Simulation summary

With DFT-HSE06, we obtain for Mo4Nb5 (P-3m1) (remark: doubtful: it includes the strain energy of another functional's geometry) a heat of formation of -0.1 eV/atom. With MACE-MPA-0 (machine-learned potential), we obtain for AgCu3 (P4/nmm) a heat of formation of 0.0 eV/atom. Calculations on H8Np3Y (Pm-3m) with DFT (LDA) yield a heat of formation of -0.2 eV/atom. With DFT-HSE06, we obtain for Fe6Ni5Pd (Cmmm) (remark: doubtful: it includes the strain energy of another functional's geometry) a heat of formation of -0.2 eV/atom. With DFT-PBEsol, we obtain for Ba2CoO6U (Fm-3m) a heat of formation of -2.7 eV/atom. With DFT-r2SCAN, we obtain for Sc4RhCu2Ga (R-3m) a heat of formation of -0.6 eV/atom. Calculations on RuSiZn2 (P63/mmc) with BEEF-vdW (remark: doubtful: it includes the strain energy of another functional's geometry) yield a heat of formation of -0.2 eV/atom. Calculations on Hf4SSe9Ti (Cm) with PET-OMAD-S+D3(BJ) (machine-learned potential) yield a heat of formation of -1.3 eV/atom.